{"compound": "ScSbSe", "system": "(110) film, about 11 Å thick (on the ordered crystal's own axes), with Al for the outermost Sc", "method": "HSE06", "theoretical E_g [eV]": 0.00}
{"compound": "Ag2Cu3Al2(001) surface", "space_group": "C2/m", "system": "20.8 Å film", "method": "PBEsol", "theoretical E_g [eV]": 0.00}
{"compound": "BaCoSi2(100) surface", "space_group": "Pmmn", "system": "9.7 Å film", "method": "HSE06", "theoretical E_g [eV]": 0.00}
{"compound": "SrMgPtGa2(100) surface", "space_group": "Imm2", "system": "8.7 Å film", "method": "r2SCAN+SOC", "theoretical E_g [eV]": 0.00}